DFT results

r2SCAN molecular dynamics predicts that the recoil ejection of H2O from the surface of reconstructed OH-terminated amorphous Al$_2$O$_3$ (one run with H$_2$O recoiling as a unit at an initial 1.923 eV along the outward normal, bound to the surface by 1 O–Al bond, its O starting 1.98 Å below the uppermost atom, 1.11 nm² supercell at 0 K) (remark: may be off, as the trajectory didn't conserve energy well; a learned potential made the glass) has a H$_2$O restoring force (t = 13.3 fs) of 2.16 eV/Å, a H$_2$O restoring force (t = 31.3 fs) of 0.56 eV/Å, a H$_2$O restoring force (t = 56.8 fs) of 0.14 eV/Å, a H$_2$O restoring force (t = 86.8 fs) of 0.15 eV/Å, a H$_2$O restoring force (t = 122.8 fs) of 0.09 eV/Å and a H$_2$O restoring force (t = 161.8 fs) of 0.10 eV/Å.